DFT results

Cu4SSe7Si2Zn2 in #6
functional: DFT (PBEsol)
volume per atom: 20.3 Å³ per atom

MgTi2 in #139
functional: LDA+SOC
density of states within about 0.2 eV of the Fermi energy: 0.624 states/eV per atom
Fermi velocity averaged over the Fermi surface: 2.700 10⁵ m/s